DFT results

C-substituted InP (F-43m, 3.12% C occupancy on the In site, 6.1×10²⁰ cm⁻³), periodic array of neutral dopants, at the undoped r2SCAN+rVV10 lattice, site symmetry 3m, no spin-orbit coupling | r2SCAN meta-GGA (remark: not checked against measurements; another form is close in energy, and other methods may prefer it) | shift on doping of the lowest level into which the conduction band edge splits (minority spin) -0.255 eV | spectral weight of the lowest level into which the conduction band edge splits (minority spin) 61 % | shift on doping of the second-lowest level into which the conduction band edge splits (minority spin) 0.050 eV | spectral weight of the second-lowest level into which the conduction band edge splits (minority spin) 11 % | shift on doping of the third-lowest level into which the conduction band edge splits (minority spin) 0.487 eV | spectral weight of the third-lowest level into which the conduction band edge splits (minority spin) 20 %
Ti(OH)4(H2O)2 + C3H6O3 = Ti(C3H4O3)(OH)2(H2O)2 + 2 H2O (aqueous), ligand, in any protonation state: L-lactate | ωB97M-V/SMD//B3LYP-D4 with no outer waters (remark: not checked against measurements, and ωB97M-V/SMD's mean absolute error on binding constants is 8.1 log units) | log10 of the equilibrium constant at 25 °C 8.9 | standard Gibbs energy of reaction at 25 °C -50.8 kJ/mol
bare TiN(100) versus amorphous TiO2 with 4.1 OH per nm², initial uptake of TiCl4 with no inhibitor, precursor at 10 Pa | transition-state theory on r2SCAN+rVV10 (no better than guessing on published processes) (remark: this method missed its lab check on sticking probabilities; first steps on ideal surfaces, not a film's selectivity; one patch of a glass that a learned potential made; this approach missed its lab check on selectivity; uptake on TiN(100) may be too high; uptake on TiO2 may be too high) | log10 of the uptake rate on TiN(100) over that on TiO2 (150 °C) 0.0 | log10 of the uptake rate on TiN(100) over that on TiO2 (250 °C) 0.0 | log10 of the uptake rate on TiN(100) over that on TiO2 (350 °C) 0.0
bare W(110) surface, reaction HfCpCl3 → C5H4Cl3Hf* + H* (by C-H scission; HfCpCl3 = trichloro(cyclopentadienyl)hafnium) at a full inhibitor layer of acetic acid (bound by AcOH → C2H3O2* + ½ H2; 7.4 per nm²), cell footprint 1.48 nm², gas pressure set to 10 Pa | transition-state theory on r2SCAN+rVV10 (remark: not checked against measurements; from a constrained structure, not a true saddle; the final products' energy is unknown; the inhibitors move aside, over an unknown barrier; with estimated vibrations) | log10 of the net rate per site in s⁻¹, ignoring competing reactions (150 °C) -58.5 | log10 of the net rate per site in s⁻¹, ignoring competing reactions (250 °C) -47.7 | log10 of the net rate per site in s⁻¹, ignoring competing reactions (350 °C) -40.3
Si(110)/SiO2 system, Si dangling bond (backed by three Si, a centre of the Pb family) near the interface, 0.9 Å into the Si from interface 1, total charge 0, reaction: Si• + H2 → Si-H + H | r2SCAN+rVV10 (remark: one path at one site in one model; the released atom ends up bonded, not free; the same calculation in HSE06 missed its lab check) | energy of the initial state relative to the neutral dangling bond alone and H2 in the gas 0.15 eV | energy of the transition state relative to the neutral dangling bond alone and H2 in the gas 1.11 eV | energy of the final state relative to the neutral dangling bond alone and H2 in the gas 0.25 eV | reaction energy from separated reactants to separated products 1.19 eV
Si(100)-(2×1), with one H on each dimer atom, etch step (*Si)2(*SiH)SiF + HF(g) + H2O(g) → (*Si)2SiF2 + *SiH2 + H2O(g) (HF breaking the Si-Si dimer bond, with H2O as the proton's relay; doped with P; P in place of a subsurface Si, two bonds from the site), 1.18 nm² cell | r2SCAN+rVV10 (remark: a state is metallic, and so sensitive to the k-mesh; the saddle covers only part of the step) | Si-F distance at the transition state (a bond that the reaction forms) 1.67 Å | O-H distance at the transition state (a bond that the reaction forms) 1.01 Å | Si-H distance at the transition state (a bond that the reaction forms) 2.06 Å | F-H distance at the transition state (a bond that the reaction breaks) 1.55 Å | O-H distance at the transition state (a bond that the reaction breaks) 1.06 Å | Si-Si distance at the transition state (a bond that the reaction breaks) 3.21 Å
amorphous indium gallium zinc oxide (In:Ga:Zn = 1:4:1 in atomic ratio) with interstitial hydrogen, N = 174 atoms, sample 4 | HSE06 hybrid DFT (remark: a learned potential made the glass; the activation energy is too high, to judge by measurements) | long-range migration barrier from the deepest site (charge +1) 1.60 eV
rock-salt MgO supercell with 4 of its 16 Mg atoms replaced by Ba, single stress-free SQS, space group P1, pseudocubic axes a ≤ b ≤ c, single-domain response at 0 K and constant strain | DFT-LDA (remark: the same calculation in r2SCAN+rVV10 missed its lab check; the rock-salt cell is probably only metastable; the rock-salt cell is partly reconstructed; r2SCAN+rVV10 misses the rise in permittivity seen in real (Be,Mg)O films) | lowest principal static permittivity 13.3 | middle principal static permittivity 14.4 | highest principal static permittivity 20.9
amorphous InGaZnO_x (In/Ga/Zn molar ratio 2/1/1), O atom (bonded to 2 In, 1 Ga and 1 Zn at 1.84 to 2.21 Å), defect-free quenched configuration #4 | HSE06 on r2SCAN geometries (remark: such values missed their lab check; a learned potential made the glass) | quadrupole coupling C_Q of ¹⁷O -2.71 MHz
splitting of a free YBr2 molecule into neutral YBr and Br fragments | CCSD(T)//ωB97X-D3(BJ) (remark: not checked against measurements) | bond dissociation energy at 0 K 4.18 eV
cubic GaAs (gallium(III) arsenide) [F-43m], Bi on As's site at the coherent twin boundary on (111), rotation-type twin, total supercell charge 0 | PBEsol on rescaled r2SCAN geometries (VASP) (remark: not checked against measurements) | segregation energy (on the site nearest the fault plane, negative if bound) -0.025 eV
uncovered (111) face of CoSi2 with a terminal silicon–cobalt–silicon trilayer, surface Co atom (bonded to H and 7 Si; 0.5 Å below the adsorbate-free surface's top heavy atom) beside reacted SiHMe3 (split into C3H9Si (on Co) and H (on Co and Si)), adsorption density 0.91 nm⁻² | PBEsol ΔSCF on r2SCAN+rVV10 geometries (remark: its lab check passed, but had no case like this; its calibration, in a metal, may not carry over; other products may be lower) | core-level Co 2p3/2 binding energy (from the Fermi level, calibrated to one measured line) 778.49 eV
amorphous InGaZnO4 of low density (4.75 g/cm³), O atom (bonded to 1 In and 2 Ga; 3.47 Å from the defect) at interstitial H (charge +1; as a hydroxyl; nearest metals Ga at 2.6 Å, In at 2.8 Å, Ga at 2.9 Å, Zn at 3.0 Å and Zn at 3.4 Å) | HSE06 on r2SCAN geometries (remark: such values missed their lab check; a learned potential made the glass) | quadrupole coupling C_Q of ¹⁷O 5.91 MHz
the aqueous cleavage of the Sn-O bond of Sn(OH)3-OSn(OH)3 (a cluster model of SnO2) by HF, 1 further explicit water, etchant at 1 mol/L, a path on which the metal first binds the new group | r2SCAN-D4/SMD//B3LYP-D4 (remark: this method missed its lab check; includes the metal's uptake of water; the metal may hold too few waters; forms with a further bridge, which can be much lower, were left out) | Gibbs energy of the reactant complex relative to the separated reactants (25 °C) -14.5 kJ/mol | Gibbs energy of the first transition state relative to the separated reactants (Sn-F forms and H transfer, 25 °C) -9.0 kJ/mol | Gibbs energy of the intermediate relative to the separated reactants (with the bond whole and a new group other than water on the metal, 25 °C) -69.6 kJ/mol | Gibbs energy of the second transition state relative to the separated reactants (Sn-O breaks, 25 °C) -15.3 kJ/mol | Gibbs energy of the product complex relative to the separated reactants (25 °C) -16.9 kJ/mol
pristine TiN(100), reaction Mo(PhEt)2 → C16H19Mo* + H* (by C-H scission, on the surface's metal atoms; Mo(PhEt)2 = bis(ethylbenzene)molybdenum) at a full inhibitor layer of butanethiol (bound by BuSH → C4H9S* + ½ H2; 5.6 per nm²), less one molecule per cell,, 1.78 nm² surface unit cell | r2SCAN+rVV10 (remark: not checked against measurements; a structure isn't fully relaxed; from a constrained structure, not a true saddle; its electronic state is in doubt; the reference layer relaxed to a lower form) | activation barrier (from the adsorbed state) 3.56 eV
amorphous InGaZnO_x (In/Ga/Zn molar ratio 2/1/3), O atom (bonded to 1 In, 1 Ga and 1 Zn at 1.85 to 2.21 Å), defect-free quenched configuration #1 | HSE06 on r2SCAN geometries (remark: such values missed their lab check; a learned potential made the glass) | quadrupole coupling C_Q of ¹⁷O 4.62 MHz